Ca2Pt3Si5 (space group Ibam) by r²SCAN -> crystallographic density Dx 7.78 g/cm3, energy above the convex hull of competing phases -31 meV/atom, atomization energy per atom 5.34 eV atom⁻¹, total density of states (TDOS) at EF 0.27 per eV per atom
Li2ZrP2 (space group P-3m1) by r²SCAN+rVV10 -> crystallographic density Dx 3.28 g/cm3, energy above the convex hull of competing phases -15 meV/atom, atomization energy per atom 4.35 eV atom⁻¹
MgNb2O6 (space group P-3) by r²SCAN -> crystallographic density Dx 4.85 g/cm3, energy above the convex hull of competing phases 90 meV/atom, atomization energy per atom 6.42 eV atom⁻¹ [observed: MgNb2O6 (magnocolumbite, Pbcn): density = 4.99 g/cm³]
ordered NaZnAs0.5P0.5 (space group Pmmn) by r²SCAN -> crystallographic density Dx 3.76 g/cm3, energy above the convex hull of competing phases 2 meV/atom, atomization energy per atom 2.44 eV atom⁻¹
KZnSb (space group P63/mmc) by r²SCAN+rVV10 -> crystallographic density Dx 4.12 g/cm3, energy above the convex hull of competing phases -99 meV/atom, atomization energy per atom 2.30 eV atom⁻¹
BaCd2I6 (space group P2/c) by r²SCAN+rVV10 -> crystallographic density Dx 4.92 g/cm3, energy above the convex hull of competing phases 67 meV/atom, atomization energy per atom 2.62 eV atom⁻¹
ScTa2O2N3 (space group Cmcm) by r²SCAN -> crystallographic density Dx 7.71 g/cm3, energy above the convex hull of competing phases 15 meV/atom, atomization energy per atom 7.23 eV atom⁻¹
ordered W0.5Mo0.5B (space group I41md) by r²SCAN -> crystallographic density Dx 12.14 g/cm3, energy above the convex hull of competing phases -2 meV/atom, atomization energy per atom 6.95 eV atom⁻¹, total density of states (TDOS) at EF 0.30 per eV per atom
Tl2BiInS4 (space group P2/m) by r²SCAN -> crystallographic density Dx 6.91 g/cm3, energy above the convex hull of competing phases 16 meV/atom, atomization energy per atom 3.16 eV atom⁻¹
La5Ge3N (space group P63/mcm) by r²SCAN+rVV10 -> crystallographic density Dx 6.50 g/cm3, atomization energy per atom 5.33 eV atom⁻¹, total density of states (TDOS) at EF 0.141 per eV per atom
LiBiI4 (space group P2/c) by r²SCAN+rVV10 -> crystallographic density Dx 5.37 g/cm3, energy above the convex hull of competing phases -10 meV/atom, atomization energy per atom 2.47 eV atom⁻¹
Co2AlGe2 (space group P-3m1) by r²SCAN -> crystallographic density Dx 7.28 g/cm3, energy above the convex hull of competing phases 80 meV/atom, atomization energy per atom 4.34 eV atom⁻¹, total density of states (TDOS) at EF 0.34 per eV per atom
KNb3Sb5 (space group P6/mmm) by r²SCAN -> crystallographic density Dx 5.80 g/cm3, energy above the convex hull of competing phases 64 meV/atom, atomization energy per atom 3.98 eV atom⁻¹, total density of states (TDOS) at EF 0.48 per eV per atom
ordered Na0.5Li1.5S (space group P4/nmm) by r²SCAN+rVV10 -> crystallographic density Dx 1.84 g/cm3, energy above the convex hull of competing phases 1 meV/atom, atomization energy per atom 3.48 eV atom⁻¹
BaSi2B2O8 (space group P-3) by r²SCAN -> crystallographic density Dx 3.61 g/cm3, energy above the convex hull of competing phases 11 meV/atom, atomization energy per atom 6.56 eV atom⁻¹
Er5Sc11O24 (space group P-1), no spin by r²SCAN -> crystallographic density Dx 5.64 g/cm3
Zn2In(BO3)Cl2 (space group R32) by r²SCAN -> crystallographic density Dx 3.29 g/cm3, energy above the convex hull of competing phases 5 meV/atom, atomization energy per atom 4.25 eV atom⁻¹
CsAlGeSe4 (space group I-4) by r²SCAN+rVV10 -> crystallographic density Dx 4.16 g/cm3, energy above the convex hull of competing phases -22 meV/atom, atomization energy per atom 3.71 eV atom⁻¹
BiSBr (space group P4/nmm) by r²SCAN+rVV10 -> crystallographic density Dx 5.88 g/cm3, atomization energy per atom 2.87 eV atom⁻¹ [observed: BiSBr (Pnma): density = 6.83 g/cm³ (298 K, X-ray)]
NiAs-type magnesium sulfide by r²SCAN+rVV10 -> crystallographic density Dx 2.67 g/cm3, energy above the convex hull of competing phases 32 meV/atom, atomization energy per atom 4.11 eV atom⁻¹ [observed: MgS (Fm-3m): density = 2.68 g/cm³ (pycnometry), cohesive energy = 185 kcal/mol, or 4.01 eV per atom (298 K)]
KYS2 (space group R-3m) by r²SCAN -> crystallographic density Dx 3.08 g/cm3, energy above the convex hull of competing phases -210 meV/atom, atomization energy per atom 4.91 eV atom⁻¹
β-lithium gallate by r²SCAN+rVV10 -> crystallographic density Dx 4.25 g/cm3, energy above the convex hull of competing phases -75 meV/atom, atomization energy per atom 4.84 eV atom⁻¹ [observed: density = 4.187 g/cm³ (orthorhombic, point group mm2, single crystal)]
SrAu (space group Pm-3m) by r²SCAN -> crystallographic density Dx 8.59 g/cm3, energy above the convex hull of competing phases 57 meV/atom, total density of states (TDOS) at EF 0.69 per eV per atom
osbornite (titanium nitride) by r²SCAN -> crystallographic density Dx 5.42 g/cm3, atomization energy per atom 6.68 eV atom⁻¹, total density of states (TDOS) at EF 0.407 per eV per atom [observed: density = 5.43 g/cm³ (theoretical (fully dense) value), cohesive energy = 6.7 eV per atom (rock-salt)]
V4AlGeC2 (space group P-3m1) by r²SCAN -> crystallographic density Dx 5.77 g/cm3, energy above the convex hull of competing phases 7 meV/atom, atomization energy per atom 5.73 eV atom⁻¹, total density of states (TDOS) at EF 0.53 per eV per atom
InSbBr6 (space group C2) by optB86b-vdW -> crystallographic density Dx 4.57 g/cm3, energy above the convex hull of competing phases 5 meV/atom
LiSnS2 (space group R-3m) by r²SCAN+rVV10 -> crystallographic density Dx 4.12 g/cm3, energy above the convex hull of competing phases 86 meV/atom, atomization energy per atom 3.66 eV atom⁻¹, total density of states (TDOS) at EF 0.34 per eV per atom
sylvanite AgAuTe4 by r²SCAN+rVV10 -> crystallographic density Dx 7.96 g/cm3, energy above the convex hull of competing phases -20 meV/atom, atomization energy per atom 2.91 eV atom⁻¹, total density of states (TDOS) at EF 0.04 per eV per atom [observed: density = 8.16 g/cm³ (sylvanite, from specific gravity)]
alpha-SnSe (space group Pnma) by optB86b-vdW -> crystallographic density Dx 6.07 g/cm3, energy above the convex hull of competing phases -90 meV/atom [observed: density = 6.179 g/cm³ (273 K)]
MoMn2B4 (space group Immm) by r²SCAN -> crystallographic density Dx 6.92 g/cm3, energy above the convex hull of competing phases 12 meV/atom, atomization energy per atom 5.71 eV atom⁻¹, total density of states (TDOS) at EF 0.32 per eV per atom
Nb2CS2 (space group R-3m) by vdW-DF3-opt2 -> crystallographic density Dx 5.56 g/cm3, total density of states (TDOS) at EF 0.16 per eV per atom
Li4CdP2 (space group P3m1) by r²SCAN+rVV10 -> crystallographic density Dx 2.88 g/cm3, atomization energy per atom 2.73 eV atom⁻¹